{"compound": "ordered Si0.5Ge0.5", "space_group": "#4", "method": "PBE", "remark": "doubtful: it includes the strain energy of another functional's geometry", "ΔE_mix vs. P43212 Ge and P43212 Si [meV/atom]": 32.73}
{"compound": "SiGe2", "space_group": "#20", "method": "PBE", "remark": "doubtful: it includes the strain energy of another functional's geometry", "ΔE_mix vs. P43212 Ge and P43212 Si [meV/atom]": 29.09}